Calculated properties

Formula & Symmetry & Functional & Remark & Result \\
\hline
WMoTe4 & Cc & rev-vdW-DF2 & - & density 8.549 g/cm³; mean distance to the nearest neighbour 2.732 Å; lattice constant a 14.71 Å; lattice constant b 7.083 Å; lattice constant c 6.135 Å; β of the conventional cell 106.1 ° \\
monoclinic ordered In$_{0.5}$Al$_{0.25}$Ga$_{0.25}$N & Pm & vdW-DF-cx & doubtful: it includes the strain energy of another functional's geometry & formation energy -0.47 eV/atom \\